r2SCAN+rVV10 run on Pd3Sb4Sr2Y (#115) finished: ΔEf = -0.92 eV/atom
r²SCAN run on Cu4GaGe3La2 (#115) finished: ε″ (interband, 3 eV) = 13, ε″ (interband, 5 eV) = 7.8
r²SCAN run on GeOsZr (#189) finished: mean atomic volume = 16.6 Å^3/atom
r²SCAN run on YPt7Si2 (I4/mmm) finished: mean atomic volume = 16.2 Å^3/atom
r²SCAN run on CaGa5Rh2 (#71) finished: nearest-neighbour bond length d(Rh–Ga) = 2.40 angstrom, nearest-neighbour bond length d(Ca–Ga) = 3.24 angstrom
r²SCAN run on B2GeNb4P (#187) finished: optical reflectivity R at 450 nm = 45 %, optical reflectivity R at 550 nm = 49 %, optical reflectivity R at 633 nm = 54 %, optical reflectivity R at 650 nm = 53 %
r²SCAN run on Ca4Ga2Zn (#166) finished: ΔEf = -0.34 eV/atom
r2SCAN+rVV10 run on PdC10N2H8I2Cl2 (#2) finished: magnitude of the I quadrupole coupling constant = 1929 MHz, highest I NQR frequency = 578 MHz, EFG tensor eigenvalue Vzz for Cl = 17.3 ×10²¹ V/m², EFG asymmetry parameter η at the Cl site = 0.11, magnitude of the Cl quadrupole coupling constant = 34.2 MHz, highest Cl NQR frequency = 17.2 MHz
HSE06 run on Li2NbS4V (#187) finished: calculated direct gap Eg^dir = 0.62 eV
r²SCAN run on Ge2IrSc6 (#189) finished: mean Bader charge on scandium atoms = 1.42 e, mean Bader charge on iridium atoms = -3.71 e, mean Bader charge on germanium atoms = -2.40 e
r2SCAN+rVV10 run on ClPS2Sr4 (#139) finished: hole effective mass mh* in the (001) plane = 0.52 mₑ, mh* along c = 1.4 mₑ
r²SCAN run on Al2O18Se6Sr3 (#167) finished: Bader volume averaged over Sr sites = 16.9 Å³, Bader volume averaged over Al sites = 3.3 Å³, Bader volume averaged over Se sites = 15.9 Å³, Bader volume averaged over O sites = 14.8 Å³
r²SCAN run on V3PtC (Pm-3m) finished: average vanadium spin moment with its induced spin polarisation included = 0.87 Bohr magnetons
r²SCAN run on Fe4PdPt (#216) finished: C11 = 270 GPa, C12 = 150 GPa, C44 = 117 GPa
r²SCAN run on Hf3MgN4 (#221) finished: C11 = 545 GPa, C12 = 117 GPa, C44 = 177 GPa
r²SCAN run on Li3NaSi6 (#62) finished: K/G = 1.23, vl = 7.45 km s⁻¹, transverse elastic wave velocity vt = 4.66 km s⁻¹, average elastic wave velocity vm = 5.13 km s⁻¹, Debye temperature TD = 589 K, theoretical minimum κL = 1.4 W/m·K
r²SCAN run on PdRh2Sn (#139) finished: orbital-resolved DOS at EF for Rh 4d (eV⁻¹ per Rh atom) = 1.57, orbital-resolved DOS at EF for Pd 4d (eV⁻¹ per Pd atom) = 1.22, orbital-resolved DOS at EF for Sn 5s (eV⁻¹ per Sn atom) = 0.038, orbital-resolved DOS at EF for Sn 5p (eV⁻¹ per Sn atom) = 0.20
r²SCAN run on AuMg5Pd6 (#71) finished: lightness in the CIE L*a*b* color space = 82, a* (CIELAB colour) = 1, b* coordinate in CIELAB colour space = 4, C* (CIELAB color) = 5
HSE06 run on Br4GeSr4 (#12) finished: calculated band gap = 0.91 eV
r²SCAN run on OPdSc2Y (#123) finished: wavelength of the reflectance dip = 420 nm, reflectance at the local minimum of the reflection spectrum = 36 %
HSE06 run on Cl8I3Sb (#2) finished: calculated direct gap Eg^dir = 2.21 eV, calculated band gap in the presence of spin-orbit coupling = 2.13 eV, calculated direct gap Eg,dir with spin-orbit coupling included = 2.15 eV
r2SCAN+rVV10 run on FrKPo2 (P-6m2) finished: energy above hull (E_hull) = 67 meV/atom, density = 5.36 g/cm3, formation energy per atom including spin-orbit coupling = -0.769 eV/atom, N(EF) including spin-orbit coupling = 0.26 per eV per atom
r2SCAN+rVV10 shifted to the HSE06 gap run on NaNpRb2Se4 (#10) finished: calculated offset of the absorption onset above the band gap = 0.17 eV, photon energy at which the direct absorption coefficient reaches 10 μm⁻¹ = 1.32 eV, direct contribution to the absorption coefficient at 589 nm = 11 per μm, ideal solar cell efficiency for a 0.5 μm thick absorber with direct absorption only = 25.0 %
r²SCAN run on B3N6NaSr4 (#229) finished: rate of change of the band gap with pressure = 36.9 meV/GPa, calculated bandgap volume deformation potential αV = -2.91 eV, calculated direct-gap volume deformation potential aV = -4.64 eV, incompressibility K = 79.1 GPa
r²SCAN run on O6RuSr2Y (#225) finished: calculated direct gap Eg^dir = 1.15 eV
r²SCAN run on Ta4MoS8 (P63/mmc) finished: volume scaling exponent of the magnetic moment = 1.61, incompressibility K = 96.3 GPa
r²SCAN run on V4ZnC2S (P-6m2) finished: optical reflectivity R at 450 nm = 60 %, optical reflectivity R at 550 nm = 53 %, optical reflectivity R at 633 nm = 51 %, optical reflectivity R at 650 nm = 52 %
r²SCAN run on AlGaIrRh (#216) finished: density of states at the Fermi level = 0.34 per eV per atom
r²SCAN run on Li4MgO6Re (#5) finished: m*h,b = 6.0 mₑ, hole effective mass at 5° from the normal to the bc plane = 13 mₑ, effective mass of holes at 5° to the c-axis = 46 mₑ
r²SCAN run on GeMnPd5 (#123) finished: mean atomic volume = 15.5 Å^3/atom
r²SCAN run on Au4MgZn5 (#12) finished: orbital-resolved DOS at EF for Au 5d (eV⁻¹ per Au atom) = 0.048, orbital-resolved DOS at EF for Zn 3d (eV⁻¹ per Zn atom) = 0.005
r²SCAN run on Au6Pd2Sn (#136), 119Sn Mössbauer parameters finished: Sn isomer shift δ (vs. CaSnO3 or SnO2) = 1.80 mm/s, quadrupolar splitting for Sn = -1.23 mm/s, EFG tensor eigenvalue Vzz for Sn = 14.3 ×10²¹ V/m², EFG asymmetry parameter η at the Sn site = 0.49